{"compound": "CdMnCl4", "system": "sheet", "method": "hybrid DFT (HSE06)", "calculated band gap [eV]": 4.68}
{"compound": "Ge4SSe2Te", "space_group": "Pm, monoclinic", "system": "(001)-plane biaxial strain: +2%, cell clamped out of plane", "method": "GW (G0W0 from PBE)", "calculated band gap [eV]": 1.05}